MgSe2O5 (magnesium diselenite) [Pbcn, #60] was studied in r2SCAN, where its √⟨u²⟩ per Cartesian component for Mg at 0 K equals 0.053 angstrom, its √⟨u²⟩ per Cartesian component for Se at 0 K equals 0.039 angstrom and its √⟨u²⟩ per Cartesian component for O at 0 K equals 0.062 angstrom.
Within r²SCAN+U, Ni5O8 [R-3m, #166] is found to have a √⟨u²⟩ per Cartesian component for Ni at 0 K of 0.035 angstrom and a √⟨u²⟩ per Cartesian component for O at 0 K of 0.049 angstrom.
Within r2SCAN, AgPd2(PO4)2 [Fddd, #70] is found to have a √⟨u²⟩ per Cartesian component for Ag at 0 K of 0.040 angstrom, a √⟨u²⟩ per Cartesian component for Pd at 0 K of 0.035 angstrom, a √⟨u²⟩ per Cartesian component for P at 0 K of 0.039 angstrom and a √⟨u²⟩ per Cartesian component for O at 0 K of 0.058 angstrom.
Dy3NiGaS7 [P63] was studied in r2SCAN, where its √⟨u²⟩ per Cartesian component for Dy at 0 K equals 0.036 angstrom, its √⟨u²⟩ per Cartesian component for Ni at 0 K equals 0.046 angstrom, its √⟨u²⟩ per Cartesian component for Ga at 0 K equals 0.042 angstrom and its √⟨u²⟩ per Cartesian component for S at 0 K equals 0.050 angstrom.